Simulation summary

Formula	Space group	System	Method	Remark	Electron effective mass [m_0]	measured
CsO3Cl	Pmn2_1	(100)-plane biaxial strain: +1.5%	DFT (LDA)	-	1.30	-
Sn2SbVO6	Amm2	-	DFT (PBE)	doubtful	0.76	-
6H-SiC	P6_3mc	-	DFT (r2SCAN)	-	0.59	electron mass = 0.69 m_e (6H)
CaCO3	Pnma	lattice fixed to that of PbCO3	DFT (PBEsol)	-	1.01	-
ordered Sn0.75Si0.25C	P-43m	-	DFT (r2SCAN)	-	0.60	-
Al5GaN6	P4/mmm	lattice fixed to that of Al5InN6	BLYP	-	0.50	-
LiAsF6	R-3	-	DFT (r2SCAN)	-	0.98	-
SnGe2SiO8	Pmmm	-1% uniaxial strain along [010]	DFT (PBE)	-	0.23	-
ordered Sn0.5Si0.5O2	C2/m	-	DFT (PBE)	-	0.30	-
HgZn7SeTe7	Pm	[001] axis strained uniaxially by -1%	DFT (PBE)	-	0.07	-
Pb2ZrTiO6	R3m	(0001)-plane biaxial strain: -1%	DFT (r2SCAN)	-	1.32	-
SeSi3O8	C2	-	DFT (PBEsol)	doubtful	6.59	-
Al2BP3	P3m1	-	SCAN	-	0.35	-
SnO2	P3121	-0.5% biaxial strain in the (10-10) plane	DFT (PBE)	-	0.37	unstrained SnO2 (P42/mnm): electron mass = 0.3 m_e (density-of-states)
Ba2ScTaO6	P4/mmm	-	DFT (PBEsol)	doubtful	0.43	-
Ga5B2N7	R3m	-	DFT (PBEsol)	-	0.26	-